Simulation summary

MACE-MPA-0 (machine-learned potential) gives CsGeSbI6 (P312) a single-crystal elastic constant C44 of 2.99 GPa, a Poisson's ratio (Voigt–Reuss–Hill average) of 0.342, a polycrystalline longitudinal sound velocity of 1.802 km s⁻¹, a S-wave velocity of the polycrystalline material of 0.884 km s⁻¹ and a θD from elastic constants of 78.88 K. PET-OMAD-S (machine-learned potential) gives Pd4Ge (P4/nbm) a single-crystal elastic constant C44 of 32.59 GPa, a Poisson's ratio (Voigt–Reuss–Hill average) of 0.402, a polycrystalline longitudinal sound velocity of 4.467 km s⁻¹, a S-wave velocity of the polycrystalline material of 1.810 km s⁻¹ and a θD from elastic constants of 246.0 K. MACE-MPA-0 (machine-learned potential) gives Ga4Ru5Mn (P4/mmm) (cell parameters taken from MnCo5Ga4) a single-crystal elastic constant C44 of 184.7 GPa, a Poisson's ratio (Voigt–Reuss–Hill average) of 0.328, a polycrystalline longitudinal sound velocity of 7.210 km s⁻¹, a S-wave velocity of the polycrystalline material of 3.648 km s⁻¹ and a θD from elastic constants of 532.6 K. SevenNet-l3i5 (machine-learned potential) gives AlGa4N2As3 (R3m) a single-crystal elastic constant C44 of 28.57 GPa, a Poisson's ratio (Voigt–Reuss–Hill average) of 0.338, a hardness (Vickers, empirical estimate) of 4.140 GPa, a polycrystalline longitudinal sound velocity of 4.684 km s⁻¹, a S-wave velocity of the polycrystalline material of 2.319 km s⁻¹ and a θD from elastic constants of 294.6 K. MACE-MPA-0 (machine-learned potential) gives EuMgSb (I4/mmm) a single-crystal elastic constant C44 of 17.62 GPa, a Poisson's ratio (Voigt–Reuss–Hill average) of 0.267, a polycrystalline longitudinal sound velocity of 3.564 km s⁻¹, a S-wave velocity of the polycrystalline material of 2.009 km s⁻¹ and a θD from elastic constants of 216.9 K. MACE-MPA-0 (machine-learned potential) gives CrZr4N5 (R-3m) a single-crystal elastic constant C44 of 128.1 GPa, a Poisson's ratio (Voigt–Reuss–Hill average) of 0.281, a polycrystalline longitudinal sound velocity of 7.405 km s⁻¹, a S-wave velocity of the polycrystalline material of 4.089 km s⁻¹ and a θD from elastic constants of 601.3 K. PET-MAD-S 1.6 (machine-learned potential) predicts that Be3Zn4Se3Te4 (R3m) has a single-crystal elastic constant C44 of 28.45 GPa, a Poisson's ratio (Voigt–Reuss–Hill average) of 0.258, a polycrystalline longitudinal sound velocity of 4.334 km s⁻¹, a S-wave velocity of the polycrystalline material of 2.474 km s⁻¹ and a θD from elastic constants of 285.9 K. PET-OMat-S (machine-learned potential) predicts that ZrLaP2 (R-3m) has a single-crystal elastic constant C44 of 82.48 GPa, a Poisson's ratio (Voigt–Reuss–Hill average) of 0.257, a polycrystalline longitudinal sound velocity of 5.628 km s⁻¹, a S-wave velocity of the polycrystalline material of 3.220 km s⁻¹ and a θD from elastic constants of 378.2 K.